DFT results

- CsSnICl₂ in Pmc2₁: r2SCAN+rVV10 magnetic moment per atom 0.00 μ_B/atom
- YBi₂O₃Cl₃ in P2₁/m: r2SCAN+D4 lowest optical phonon frequency ω_opt(Γ) 55 cm^-1, ω_max(Γ) with LO–TO splitting 564 cm^-1, smallest principal static dielectric constant 10.05
- Hg2UO4 in P2/m: r2SCAN+rVV10 mean atomic volume 17.5 Å^3/atom
- CdAlSiAs3 in C2221: r2SCAN+rVV10 magnetic moment per atom 0.00 μ_B/atom
- NaNbMoO₆ in P2₁: DFT-r2SCAN electronic part of the relative permittivity at the r²SCAN level 5.11
- pyrite-type CdSe₂: r2SCAN+rVV10 lowest optical phonon frequency ω_opt(Γ) 41 cm^-1, highest vibrational frequency 272 cm^-1
- LiCaAcN2 in P3m1: r2SCAN+rVV10 (remark: without LO-TO splitting) highest-frequency Γ mode without LO–TO splitting 499 cm^-1
- MgSn in P4/mmm: DFT-PBEsol magnetic moment per atom 0.00 μ_B/atom
- Mg₄Nb₂O₉ in P3̄c1: r2SCAN, of the electrons alone, at long wavelengths refractive index 1.949, n_max − n_min 0.019
- Na3MoO3N in Cm: DFT-HSE06 theoretical band gap 4.98 eV
- NaZnMoO₄(OH) in P2₁2₁2₁: r2SCAN+rVV10 magnetic moment per atom 0.00 μ_B/atom
- Cs₃In₄Bi₄ in I4/mmm, wavelength: 633, thickness: 10: r2SCAN+rVV10 lowest of the three principal plasma energies 0.48 eV, spectral width of the transparent region above the lowest plasmon frequency 0.00 eV, spectral reflectance at 633 nm 44 %, −ε′/ε″ (633 nm) 0.00, L* 73, a* (+ red, − green) -2
- LaRu₂Ge₂ in I4/mmm, element: Ge: r2SCAN, harmonic r2SCAN frequency of the lowest optical mode at Γ (negative values denote imaginary frequencies) 102 cm^-1, largest vibrational wavenumber at the Brillouin-zone centre (r2SCAN, LO shift omitted) 284 cm^-1, DFT (r2SCAN) frequency of the lowest-lying period-doubling lattice mode (imaginary taken as negative) 76 cm^-1, phonon ω_min (r2SCAN, negative if imaginary, else 0) 0 cm^-1, max. phonon freq. (r2SCAN) 284 cm^-1, average phonon frequency (r2SCAN) 170 cm^-1
- InSeBr in P3m1: r2SCAN+rVV10 theoretical minimum vertical gap of the isolated monolayer minus its band gap 0.00 eV, monolayer ionization potential 6.68 eV, ΔE_vac across an isolated layer 1.21 eV, theoretical band gap increase from bulk to freestanding monolayer 0.22 eV, net sheet magnetisation of a free-standing layer 0 μB per nm²
- TlScO₂ in R3̄m: DFT-HSE06 theoretical minimum direct band gap 1.74 eV
- MgMn2Bi2 in P-3m1: DFT-HSE06 theoretical band gap 0.35 eV